DFT results

ZnInNO (#26)
functional: r2SCAN
volume per atom: 13.9 Å^3/atom

SnPbS2 (Pm)
functional: r2SCAN+rVV10
remark: doubtful: the cells may differ in a second way, such as a distortion that only some of them made, so their differences needn't come from the stated change; without LO-TO splitting
highest-frequency Γ mode without LO–TO splitting: 256 cm⁻¹

Na2AuCoO4 (#8), +1.5% biaxial strain in the (100) plane, other dimensions held
functional: PBEsol
remark: doubtful: it relaxed to a cell whose proportions differ from the given one's by over 8%
max. Γ phonon freq. (computed cell): 655.2 cm⁻¹
largest local magnetic moment (spin contribution): 1.458 μB
energy difference ΔE with respect to the unstrained lattice: 1.889 meV/atom
mean biaxial stress (tension positive): 1.385 GPa

TiNbMoIr (#216)
functional: SCAN
volume per atom: 15.6 Å^3/atom

AgInAt4 (#82), -1.6% biaxial strain in the (001) plane
functional: r2SCAN
volume per atom: 45.5 Å^3/atom

BaIr2Pd (R3m)
functional: HISS
calculated electronic band gap: 0.00 eV

YFe2Ga2C (#123), -1.5% biaxial strain in the (001) plane
functional: LDA
volume per atom: 12.7 Å^3/atom

Pt3Te2 (R32)
functional: MS-B86bl
calculated electronic band gap: 0.00 eV

La2GeCN4F2 (#12)
functional: r2SCAN
remark: doubtful: the cell and its end members may not have kept one structure
ΔE_mix vs. Cmcm LaCN2F and Cmcm LaGeN2F: 37.53 meV/atom

ordered Mg0.5Cd0.5O (#122)
functional: r2SCAN
directional harmonic mean hole mass ⟨1/mh*⟩⁻¹: 1.022 m0

CoCu2In2 (#156), at 16 GPa
functional: PBEsol
remark: without LO-TO splitting
highest-frequency Γ mode without LO–TO splitting: 278 cm⁻¹

Sc2TiN3 (#139)
functional: SevenNet-l3i5 (machine-learned potential)
frequency of the lowest Γ-point optical mode (negative values denote imaginary frequencies): 195.2 cm⁻¹